DFT results

formula  space group  system  method  calculated band gap [eV]
ZrAuZnSn  Pmmm  -  HSE06  0.00
tetragonal Cu2GaBSe4  I-4  -  evGW0@r2SCAN  1.92
orthorhombic Li2SrSnTe2Se2  Fmm2  -  PBEsol  0.90
orthorhombic NaAu2PSe4  I222  at 1.5 GPa  evGW0@r2SCAN  2.14
tetragonal IrNiIn4  P4/mmm  -  HSE06  0.00
InAl3Sb2P2  P3m1  +1.5% uniaxial strain along [1-100], other dimensions held  MGGAC  1.13
rhombohedral Au3AgZn4  R-3m  +1.12% shear, axes [0001] and [11-20]  HSE03  0.00
tetragonal TiPd2  I4/mmm  -3% strain along [001], no Poisson relaxation  TPSS  0.00
tetragonal Mg2HfRh4In  P4/mmm  -  LAK  0.00
rhombohedral TiTa4  R-3m  -  HSE06  0.00
Li2HgSiSe2Te2  Fmm2  +3.6% shear strain between [010] and [100]  HSE06  1.36
TiTaWRh  F-43m  -  r²SCAN  0.00
tetragonal LiKSO4  I-4  -  HISS  8.12
monoclinic ordered BCl1.5I1.5  Pm  at 3 GPa  evGW0@r2SCAN  5.01
hexagonal Zr2Se  P63/mmc  (11-20) biaxial strain, ε∥ = +1.5%, ε⊥ = 0  HSE06  0.00
ZnGa2HfN4  I-42m  -  HSE06  3.41